Calculated properties

rhombohedral Sr2PI [R-3m] by LDA => volume per atom 32.1 Å³/atom
beta-Mg3As2 [P-3m1] by AM05 => calculated minimum direct band gap 0.884 eV; vs observed: Mg3As2 (cubic, Ia-3): band gap = 2.6 eV
cubic Tl2NaRhF6 [Fm-3m] by LDA (VWN) (remark: doubtful) => directional harmonic mean hole mass ⟨1/mh*⟩⁻¹ 7.649 m0
rhombohedral RbBiS2 [R-3m] by GGA-PBE (remark: doubtful) => directional harmonic mean hole mass ⟨1/mh*⟩⁻¹ 0.920 m0